Computed values

β-Si3N4(0001) (6.0 NH2/nm², 6.0 NH/nm²), N atom (in C2H7GaN; bonded to 2 H and Ga; accepting 2 H bonds from N, donating an H bond to N) of the adsorbed product of the step N-GaEt2* + NH3 → N-GaEt(NH2)* + C2H6 (earlier: GaEt3 binds at N-H and loses Et as C2H6), adsorbate coverage of 0.67 per nm² by PBEsol ΔSCF on r²SCAN+rVV10 geometries (remark: its lab check passed, but had no case like this; the product may have lower forms) => BE(N 1s) relative to E_vac of the surface prior to adsorption (single-line experimental calibration) 401.31 eV, E_B(N 1s) − E_B(substrate N 1s) 0.76 eV
clean (0001) surface of hexagonal La2O3, N atom (in C2H6N; bonded to 2 C, and to 2 La of the surface) of the adsorbed product of the step Hf(NMe2)4 → Hf(NMe2)3* + NMe2*, adsorbate coverage of 0.83 per nm² by HSE06 ΔSCF on r²SCAN+rVV10 geometries (remark: its lab check passed, but had no case like this; the product may have lower forms; a little less sure, as it converged slowly) => BE(N 1s) relative to E_vac of the surface prior to adsorption (single-line experimental calibration) 401.94 eV
α-cristobalite SiO2(101) with 4.9 NH2 per nm², surface N atom (bonded to H and Si, and to Hf of the adsorbate; accepting an H bond from N; level with the adsorbate-free surface's top heavy atom) beside the adsorbed product of the step N-H* + Hf(NEtMe)4 → N-Hf(NEtMe)3* + HNEtMe, coverage 0.61 per nm² by HSE06 ΔSCF on r²SCAN+rVV10 geometries (remark: its lab check passed, but had no case like this; one of several forms of this termination; the surface is metastable, as it has a lower form; the product may have lower forms) => BE(N 1s) relative to E_vac of the surface prior to adsorption (single-line experimental calibration) 401.30 eV
TiN(111)/m-HfO2(001)/TiN(111) stack, mean line of the regular N atoms inside the electrode in a stack by PBEsol ΔSCF on r²SCAN geometries (remark: one small model of the interface) => N 1s core-electron binding energy (CEBE) from the Fermi level, with one-line calibration to experiment 397.33 eV
clean NiAl(110) surface, N atom (bonded to 2 Ni and 3 Al of the surface) of adsorbed atomic N, adsorbate coverage of 1.08 per nm² by r²SCAN ΔSCF on r²SCAN+rVV10 geometries (remark: its lab check passed, but had no case like this; a bond of the surface opens) => N 1s core-level binding energy (CLBE, Fermi-level reference, aligned to one measured peak) 396.66 eV
clean Si(100)-p(2×2) with buckled dimers, N atom (bonded to H and 2 C, and to Si of the surface) of intact adsorbed HNMe2, adsorbate coverage of 0.85 per nm² by PBEsol ΔSCF on r²SCAN+rVV10 geometries => BE(N 1s) relative to E_vac of the surface prior to adsorption (single-line experimental calibration) 406.31 eV
Ru(0001), with a full layer of H in fcc hollows, N atom (in C11H24HfN3, which has no bond to the surface; bonded to 2 C and Hf; one of 2 alike) of reacted HfCp(NMe2)3 (turned into C11H24HfN3 (with H from the slab, with no bond to the surface)), coverage 0.99 per nm² by PBEsol ΔSCF on r²SCAN+rVV10 geometries (remark: its lab check passed, but had no case like this; other products may be lower; the hole is probably overscreened in this small cell; a charge-transfer final state, so the main line may lie higher) => N 1s core-level binding energy (CLBE, Fermi-level reference, aligned to one measured peak) 399.28 eV
non-crystalline InGaZnO4 carrying 6.9 OH per nm² of surface, N atom (bonded to 2 C and Zr, and to Ga of the surface; N-C 1.47 to 1.48 Å, N-Zr 2.26 Å, N-surface Ga 2.07 Å) of intact adsorbed ZrCp(NMe2)3, adsorbate coverage of 0.86 per nm² by HSE06 ΔSCF on r²SCAN+rVV10 geometries (remark: its lab check passed, but had no case like this; one small patch, and a learned potential made the glass; the surface is metastable, as it has a lower form; at best metastable, as a reacted form is lower) => BE(N 1s) relative to E_vac of the surface prior to adsorption (single-line experimental calibration) 403.92 eV